DFT results

Crystal, Case, Theory, Remark, Result
pseudomorphic Si0.5Ge0.5 on Si(001), Si atom (bonded to 1 H at 1.56 Å and 3 Si at 2.33 to 2.34 Å; bonded to the added H; 0.9 Å into the Si from the interface) at interstitial H (charge +1; at the interface) in a stack, HSE06 ΔSCF, atoms' shifts narrowly missed their lab check; one small model of the interface; the frozen core made Si's shifts 12% too large in test molecules, XPS binding-energy shift of Si 2p from the same atom's defect-free value 0.85 eV
gaseous B(NH2)(NHtBu)2, name: aminobis(tert-butylamino)borane, ωB97M-V without VV10//ωB97X-D3(BJ), not checked against measurements, rotationally averaged electronic polarisability in the static limit 20.9 Å^3
"rearranged form of bare monoclinic HfO2(001), then modified (added HCl: 0.9 per nm²)", "recoil ejection of OH from the surface, kick along the outward normal to the group OH as a whole, which has 2 O-Hf bonds to the surface and whose O lies 0.94 Å below the highest atom, 1.06 nm² cell at 0 K", r2SCAN+rVV10 on r2SCAN geometries, not checked against measurements, unrelaxed removal energy of neutral OH (all atoms fixed) 6.43 eV
a-InZnO (In:Zn = 2:1), "O atom (bonded to 2 In and 1 Zn; 2.83 Å from the defect) at an O vacancy (charge +2; the missing O was bonded to 3 In and 1 Zn; nearest metals In at 2.3 Å, In at 2.3 Å, In at 2.6 Å, Zn at 2.7 Å and In at 3.3 Å)", r2SCAN meta-GGA, "not checked against measurements; a learned potential made the glass; includes a lasting rearrangement of the glass; without the cell's charged background, about 0.2 eV higher per unit of positive charge; with the core hole its sign may differ", initial-state ΔBE(O 1s) vs. the O mean in the defect-free film -0.48 eV; initial-state O 1s core-level binding energy shift relative to the same atom in the defect-free structure 0.21 eV
amorphous In-Ga-Zn-O (In:Ga:Zn = 10:1:1), "In atom (bonded to 6 O; 3.26 Å from the defect) at interstitial H (charge +1; as a hydroxyl; nearest metals In at 2.6 Å, In at 2.6 Å, Zn at 2.7 Å, In at 2.8 Å and In at 3.3 Å)", LAK on r2SCAN geometries, "such values missed their lab check, which had only other elements; a learned potential made the glass", quadrupole coupling constant C_Q of ¹¹⁵In -218 MHz
interstitial C atom in the vicinity of the a-Al2O3/a-InGaZn4O7 interface, "1.8 Å into the amorphous InGaZn4O7 from interface 1, bonded to 3 O at charge +4, bonded to 1 O + 2 Zn at charge 0", HSE06 hybrid DFT, one site in one model; its depth differs with its charge; this method missed its lab check, "C-13 Fermi contact hyperfine constant A_iso of the most spin-polarized atom, charge state +3 305.9 MHz"
O_N at an interfacial N dangling bond with Si2Ga back-bonds in Si3N4 on the polar faces of GaN, "1.1 Å into the amorphous Si3N4 from interface 1, the Ga face, (0001), of GaN against Si3N4", r2SCAN meta-GGA, one site in one model; not checked against measurements, "ΔE of passivation with O2 and N2 molecular references at EF = E_midgap(GaN), negative = exothermic -3.85 eV"
GaAs (F-43m) with F on 6.25% of the As sites (1.4×10²¹ cm⁻³), "periodic array of neutral dopants, at the undoped r2SCAN lattice, site symmetry mm2, no spin-orbit coupling", HSE06 on r2SCAN geometries, not checked against measurements; the host is distorted throughout the cell, shift of the lowest VBM sublevel (doped − undoped) -0.299 eV; spectral weight of the lowest sublevel of the split valence band edge 48 %; ΔE on doping of the 2nd-lowest split VBM level 0.033 eV; spectral weight of the second-lowest VBM-derived level 28 %